Calculated properties

With GGA-PBEsol, we obtain for the (100) surface plane of YFeIrSi2 (I-4m2) (slab thickness = 4.0 Å) a surface energy γ of 2.29 J/m^2.

Calculations on the (10-10) surface of AgCuNiSn (R-3m) (3.8 Å film) with r²SCAN yield a surface energy γ of 1.13 J/m^2.

Calculations on the (010) surface plane of Cs2PdAuO4 (Amm2) (slab thickness = 10.4 Å) with r2SCAN+D3(BJ) yield a surface energy γ of 0.26 J/m^2.

With r²SCAN, we obtain for the (11-20) surface plane of mitrofanovite Pt3Te4 (R-3m) (slab thickness = 4.0 Å) a surface energy γ of 0.73 J/m^2.

With GGA-PBEsol, we obtain for the (10-10) surface of WRu5 (P-62m) (8.2 Å film) a surface energy γ of 3.64 J/m^2.

With rigid-ion Morse (force field), we obtain for the (110) surface plane of zirconium(IV) oxide (Pca2_1) (slab thickness = 7.3 Å) a surface energy γ of 2.47 J/m^2. Experiment gives ZrO2 (monoclinic, P21/c) a mean surface energy of 2.9 J/m² (surface enthalpy, hydrated surface, averaged over facets, calorimetry on nanoparticles).

Calculations on the (10-10) surface plane of Au5CuSn6 (P-31m) (slab thickness = 6.4 Å) with r²SCAN yield a surface energy γ of 0.72 J/m^2.

With r²SCAN, we obtain for the (11-20) surface plane of LiCaSn (P-6m2) (slab thickness = 7.3 Å) a surface energy γ of 0.82 J/m^2.

Calculations on the (110) surface of Fe5Pt2Pd2Ni (P4mm) (5.6 Å film) with EAM (force field) yield a surface energy γ of 2.09 J/m^2.

With HSE, we obtain for the (100) surface plane of Lu2Au2In (P4/mbm) (slab thickness = 3.9 Å) (remark: doubtful: it includes the strain energy of another functional's geometry) a surface energy γ of 1.23 J/m^2.

With MACE-MPA-0 (machine-learned potential), we obtain for the (11-20) surface plane of BaMgAu2 (R-3m) (slab thickness = 14.1 Å) a surface energy γ of 0.55 J/m^2.

Calculations on the (100) surface plane of ZrPd5Ag2 (I4/mmm) (slab thickness = 6.0 Å) with HSE (remark: doubtful: it includes the strain energy of another functional's geometry) yield a surface energy γ of 1.50 J/m^2.